Computed values

Calculations on F_O in a-InGaZnO4 (O site, pre-defect nearest-neighbor distances 1.86 Å (Ga), 1.90 Å (Ga), 2.06 Å (Zn), 2.29 Å (In)) with HISS (remark: a learned potential made the glass; not checked against measurements; one site in one model) yield a reaction energy of filling the O vacancy (negative if favourable) (from ½F2, charge 0 when empty and +1 when filled, Fermi level at the conduction band minimum) of -4.72 eV and a reaction energy of filling the O vacancy (negative if favourable) (from ½F2, charge +2 when empty and +1 when filled, Fermi level at the conduction band minimum) of -4.90 eV.